- η-Sn4Au in Ccce, #68, ε_biax = +1.6% in the (001) plane: MACE-MPA-0 (machine-learned potential) energy relative to the unstrained cell 2.752 meV/atom, mean in-plane stress, positive in tension 1.023 GPa
- KRb4H5 in R-3m, #166, ε_biax = -2% in the (0001) plane: GGA-PBEsol energy relative to the unstrained cell 1.709 meV/atom, mean in-plane stress, positive in tension -0.557 GPa
- ScSeF in C2/m, #12, ε_biax = +1.5% in the (001) plane: r2SCAN+D3(BJ) energy relative to the unstrained cell 3.202 meV/atom, mean in-plane stress, positive in tension 1.923 GPa
- Zn2Hg2Se3Te in Cm, #8, +2.4% biaxial strain in (001), no Poisson relaxation: Stillinger-Weber (force field) energy relative to the unstrained cell 12.11 meV/atom, mean in-plane stress, positive in tension 2.904 GPa
- beta-Ge3N4, shear strain of +3.6% between the [1-100] and [11-20] directions: MACE-MPA-0 (machine-learned potential) energy relative to the unstrained cell 2.581 meV/atom, shear stress 1.965 GPa
- Si3GeSn2 in P3m1, #156, ε_biax = -1.5% in the (0001) plane: r²SCAN energy relative to the unstrained cell 5.941 meV/atom, mean in-plane stress, positive in tension -2.519 GPa
- Y2Cs2S3Te in P3m1, #156, ε_biax = -1.5% in the (0001) plane: MACE-MPA-0 (machine-learned potential) energy relative to the unstrained cell 3.403 meV/atom, mean in-plane stress, positive in tension -1.165 GPa
- Cu2HgGeS2Te2 in C2, -2% biaxial strain in the (010) plane: GGA-PBEsol energy relative to the unstrained cell 4.093 meV/atom, mean in-plane stress, positive in tension -1.417 GPa
- W2Mo2S7Se in P3m1, -1.5% biaxial strain in the (0001) plane: GFN1-xTB (tight binding) (remark: doubtful: it relaxed to a cell whose proportions differ from the given one's by over 8%) energy relative to the unstrained cell 5.243 meV/atom, mean in-plane stress, positive in tension -3.279 GPa
- SnCd2Cs2Te4 in C2/m, #12, under uniaxial strain of -1% in the [100] direction: r²SCAN energy relative to the unstrained cell 0.426 meV/atom, uniaxial stress, positive in tension -0.352 GPa
- Hf2TiS5Se in Cm, +4.5% uniaxial strain along [100]: r2SCAN+D3(BJ) energy relative to the unstrained cell 3.280 meV/atom, uniaxial stress, positive in tension 0.947 GPa
- Ag3LiNa2C6 in R32, #155, under uniaxial strain of +0.75% in the [11-20] direction: PBEsol+D3 energy relative to the unstrained cell -0.005 meV/atom, uniaxial stress, positive in tension 0.090 GPa
- GaIn3N4 in I-42m, #121, ε_biax = +1% in the (001) plane: GGA-PBEsol energy relative to the unstrained cell 1.329 meV/atom, mean in-plane stress, positive in tension 1.489 GPa
- FeSi-type RuSi, under uniaxial strain of +0.5% in the [110] direction: SOGGA11 energy relative to the unstrained cell 0.231 meV/atom, uniaxial stress, positive in tension 1.201 GPa
- PtMn2W in P4/mmm, #123, +1.6% strain along [110], no Poisson relaxation: PET-OMat-S (machine-learned potential) energy relative to the unstrained cell 2.420 meV/atom, uniaxial stress, positive in tension 3.695 GPa
- Mg2STe in R3m, +4.5% biaxial strain in the (0001) plane, other dimensions held: LAK energy relative to the unstrained cell 34.75 meV/atom, mean in-plane stress, positive in tension 3.971 GPa
- TiSi2C3 in P3m1, #156, under uniaxial strain of -1% in the [0001] direction: r²SCAN energy relative to the unstrained cell 1.493 meV/atom, uniaxial stress, positive in tension -4.169 GPa
- CuPt-ordered AlGaAs2, ε_biax = +1.5% in the (0001) plane: SevenNet-0 (machine-learned potential) energy relative to the unstrained cell 4.056 meV/atom, mean in-plane stress, positive in tension 1.783 GPa
- SnGeSe4 in C2, #5, under uniaxial strain of -1% in the [100] direction: r²SCAN energy relative to the unstrained cell 0.119 meV/atom, uniaxial stress, positive in tension -0.128 GPa
- stannite Cu2CdSiTe4 in I-42m, -2% uniaxial strain along [100]: GGA-PBEsol energy relative to the unstrained cell 1.372 meV/atom, uniaxial stress, positive in tension -0.787 GPa
- chalcopyrite GaCuTe2, under uniaxial strain of +1.5% in the [110] direction: r²SCAN energy relative to the unstrained cell 1.407 meV/atom, uniaxial stress, positive in tension 1.095 GPa
- Hf2N2S in P-3m1, #164, under uniaxial strain of +2.25% in the [0001] direction: GGA-PBEsol energy relative to the unstrained cell 4.832 meV/atom, uniaxial stress, positive in tension 5.117 GPa
- 2H-CuYO2, shear strain of +1.2% between the [11-20] and [1-100] directions: r²SCAN energy relative to the unstrained cell 0.422 meV/atom, shear stress 0.736 GPa
- Sr2Ge in Fm-3m, #225, -1.5% strain along [111], no Poisson relaxation: DFT-LDA energy relative to the unstrained cell 1.714 meV/atom, uniaxial stress, positive in tension -0.797 GPa